B3LYP-D4/C-PCM with 12 explicit outer waters run on aqueous [Au(NH3)(OH)], linear, singlet (remark: a structure keeps a stray imaginary mode) finished: mean gold–ammonia bond length = 2.054 Å, ⟨r(Au–O_OH)⟩ = 2.037 Å, total number of HBs donated to the outer solvating waters = 2, number of H-bonds accepted from outer-shell waters = 3